## Ag_5 on α-cristobalite SiO2(101) with 4.9 F/nm², unreacted with the surface
GGA-PBEsol results
remark: the same calculation in r2SCAN+rVV10 missed its lab check; the program warned about an electronic state
energy of the heaped or upright form less the flat-lying form: -0.02 eV

## Bi_4 supported on the 0.25 ML (2×2) phase of hcp-bound O on Ru(0001), unreacted with the surface
RPBE results
remark: the same calculation in r2SCAN+rVV10 missed its lab check; a larger cell may hold a lower, longer shape
energy of the heaped or upright form less the flat-lying form: 1.57 eV

## antimony cluster (n = 3) on a bare alpha-phase Al2O3(0001) substrate, unreacted with the surface
rev-vdW-DF2 results
remark: the same calculation in r2SCAN+rVV10 missed its lab check; the flat form isn't level
energy of the heaped or upright form less the flat-lying form: 1.29 eV

## a 3-atom Mn cluster on TiN(111), with a full layer of NH in the places of the next N, unreacted with the surface
GGA-PBEsol results
remark: the same calculation in r2SCAN+rVV10 missed its lab check; rests on an intact structure that is metastable against reacting with the surface; its magnetic state differs between methods; an idealized termination
energy of the heaped or upright form less the flat-lying form: 1.60 eV

## tungsten cluster (n = 4) on a monolayer MoS2 support, unreacted with the surface
r²SCAN+rVV10 results
remark: this method missed its lab check; rests on an intact structure that is metastable against reacting with the surface; the flat form isn't level
energy of the heaped or upright form less the flat-lying form: -1.21 eV

## supported Sb_6 cluster on bare c-TaN(100) with a distorted substrate, unreacted with the surface
GGA-PBEsol results
remark: the same calculation in r2SCAN+rVV10 missed its lab check; a soft, vacancy-free slab, unlike the real crystal
energy of the heaped or upright form less the flat-lying form: 0.78 eV

## 6-atom Ti cluster on the clean buckled-dimer Si(100)-p(2×2) surface, unreacted with the surface
HSE06+D3(BJ)//r²SCAN+rVV10 results
remark: the same calculation in r2SCAN+rVV10 missed its lab check; an atom lies within the surface; a larger cell may hold a lower, longer shape; rests on an intact structure that is metastable against reacting with the surface; the program warned about an electronic state; the flat form isn't level
energy of the heaped or upright form less the flat-lying form: 0.98 eV

## a 5-atom W cluster on bare MgO(100), unreacted with the surface
r²SCAN+rVV10 results
remark: this method missed its lab check; the flat form isn't level
energy of the heaped or upright form less the flat-lying form: -2.19 eV

## molybdenum cluster containing 4 atoms, supported on iridium(111), unreacted with the surface
r²SCAN+rVV10 results
remark: this method missed its lab check; rests on an intact structure that is metastable against reacting with the surface
energy of the heaped or upright form less the flat-lying form: 1.61 eV

## gold cluster (n = 6) on a monolayer WSe2 support, unreacted with the surface
rev-vdW-DF2 results
remark: the same calculation in r2SCAN+rVV10 missed its lab check; the flat form isn't level
energy of the heaped or upright form less the flat-lying form: -0.08 eV

## copper cluster containing 5 atoms, supported on tantalum(110), unreacted with the surface
GGA-PBEsol results
remark: the same calculation in r2SCAN+rVV10 missed its lab check
energy of the heaped or upright form less the flat-lying form: 0.95 eV